First-principles data

Zn<sub>9</sub>Mg<sub>2</sub>Ca (C2/m, #12), neutral Ca-on-Mg antisite, 36 atoms per supercell
functional: HSE06
N(E) within ~0.4 eV of E<sub>F</sub>: 0.253 states/eV per atom

SnAuPd<sub>2</sub> (P4/mmm, #123), neutral Sn-site vacancy, 32 atoms per supercell
functional: r²SCAN
N(E) within ~0.4 eV of E<sub>F</sub>: 0.381 states/eV per atom

Sr3Mg4Au4 (Immm), Ni substituting for Au (9-fold site), 1 in 12
functional: PBEsol
N(E) within ~0.4 eV of E<sub>F</sub>: 0.489 states/eV per atom

ZnRh<sub>3</sub>Hf<sub>4</sub> (I4/mmm, #139)
functional: PBEsol
N(E) within ~0.4 eV of E<sub>F</sub>: 0.738 states/eV per atom

Sc3AsS2 (C2/m), P substituting for As, 1 in 5
functional: r2SCAN+SOC
N(E) within ~0.4 eV of E<sub>F</sub>: 0.441 states/eV per atom

Sn<sub>2</sub>Nb<sub>2</sub>S<sub>7</sub>Se (P3m1, #156), Ga replacing Nb (next to 3 S and 3 Se), 1 in every 6 substituted
functional: BEEF-vdW
N(E) within ~0.4 eV of E<sub>F</sub>: 0.281 states/eV per atom

Nb<sub>5</sub>Ta<sub>2</sub>Ti (I4/mmm, #139)
functional: r2SCAN+rVV10+SOC
N(E) within ~0.4 eV of E<sub>F</sub>: 1.462 states/eV per atom

Mg4RhPd2Ag (R-3m), neutral Rh vacancy, 32-atom cell
functional: PBEsol
N(E) within ~0.4 eV of E<sub>F</sub>: 0.399 states/eV per atom

CuYMg<sub>4</sub> (Cmmm, #65), Cd replacing Mg (site 2 of 6), 1 in every 32 substituted
functional: PBEsol
N(E) within ~0.4 eV of E<sub>F</sub>: 0.532 states/eV per atom

In<sub>2</sub>AgSr (Cmcm, #63), neutral In-site vacancy, 32 atoms per supercell
functional: PBEsol
N(E) within ~0.4 eV of E<sub>F</sub>: 0.421 states/eV per atom

Cd<sub>3</sub>ZnPt<sub>2</sub>Pd<sub>6</sub> (I4mm, #107)
functional: r2SCAN+SOC
N(E) within ~0.4 eV of E<sub>F</sub>: 0.625 states/eV per atom

SnCrAgSe<sub>4</sub> (Imma, #74)
functional: LDA
N(E) within ~0.4 eV of E<sub>F</sub>: 0.338 states/eV per atom
spin polarization near the Fermi level: 24.83 %
maximum local spin moment: 2.865 Bohr magnetons

Y6Sb2AsTe3 (P-1)
functional: r2SCAN+SOC
N(E) within ~0.4 eV of E<sub>F</sub>: 0.355 states/eV per atom

ZnTi<sub>2</sub>N MAX phase, H replacing N, 1 in every 8 substituted
functional: MS-PBEl
N(E) within ~0.4 eV of E<sub>F</sub>: 0.586 states/eV per atom

BiCu<sub>4</sub>Ag<sub>2</sub>AsSe<sub>8</sub> (Amm2, #38)
functional: r²SCAN
N(E) within ~0.4 eV of E<sub>F</sub>: 0.433 states/eV per atom
alloy formation enthalpy from the I-42m parent compounds AgCu<sub>2</sub>AsSe<sub>4</sub> and AgCu<sub>2</sub>BiSe<sub>4</sub>: 11.66 meV atom⁻¹

ThSi2-type YSi2 (I41/amd), Al substituting for Si, 1 in 20
functional: HISS
N(E) within ~0.4 eV of E<sub>F</sub>: 0.346 states/eV per atom